First-principles data

Calculations on LiSc2SnO (P4/mmm, No. 123) with r2SCAN yield an electrons per atom (filled shells, Sc 3d) of 1.8, a band centre from the Fermi level (filled shells, Sc 3d) of -2.85 eV, an electrons per atom (filled shells, Sn 5s) of 1.4, a band centre from the Fermi level (filled shells, Sn 5s) of -8.34 eV, an electrons per atom (filled shells, Sn 5p) of 3.6 and a band centre from the Fermi level (filled shells, Sn 5p) of -2.80 eV.

With r2SCAN, we obtain for DyPtGe2 (Immm, No. 71) an electrons per atom (filled shells, Ge 4p) of 2.8 and a band centre from the Fermi level (filled shells, Ge 4p) of -3.80 eV.

Calculations on Y6PtSe5 (C2/m, No. 12) with r2SCAN yield an electrons per atom (filled shells, Y 4d) of 2.1, an electrons per atom (filled shells, Pt 5d) of 8.8, a band centre from the Fermi level (filled shells, Pt 5d) of -3.76 eV, an electrons per atom (filled shells, Se 4p) of 4.7 and a band centre from the Fermi level (filled shells, Se 4p) of -4.76 eV.

Calculations on ZrNi12In3 (P4/mmm, No. 123) with r2SCAN yield an electrons per atom (filled shells, In 5p) of 2.5 and a band centre from the Fermi level (filled shells, In 5p) of -4.04 eV.

Calculations on Pd8Pt2Zn (C2/m, No. 12) with r2SCAN yield an electrons per atom (filled shells, Pd 4d) of 9.3, a band centre from the Fermi level (filled shells, Pd 4d) of -2.62 eV, an electrons per atom (filled shells, Pt 5d) of 9.0, a band centre from the Fermi level (filled shells, Pt 5d) of -3.01 eV, an electrons per atom (filled shells, Zn 3d) of 10 and a band centre from the Fermi level (filled shells, Zn 3d) of -6.91 eV.

With r2SCAN, we obtain for BaCu2Sb2 (I4/mmm, No. 139) an electrons per atom (filled shells, Sb 5p) of 4.1 and a band centre from the Fermi level (filled shells, Sb 5p) of -3.04 eV.

With r2SCAN, we obtain for Ba3Ag3In8 (Immm, No. 71) an electrons per atom (filled shells, Ba 5p) of 5.9, a band centre from the Fermi level (filled shells, Ba 5p) of -13.85 eV, an electrons per atom (filled shells, Ag 4d) of 9.8, a band centre from the Fermi level (filled shells, Ag 4d) of -4.92 eV, an electrons per atom (filled shells, In 5s) of 1.3 and a band centre from the Fermi level (filled shells, In 5s) of -5.51 eV.

With r2SCAN, we obtain for CrNiRuGa (F-43m) an electrons per atom (filled shells, Ga 4s) of 1.2, a band centre from the Fermi level (filled shells, Ga 4s) of -7.57 eV, an electrons per atom (filled shells, Ga 4p) of 2.4 and a band centre from the Fermi level (filled shells, Ga 4p) of -4.01 eV.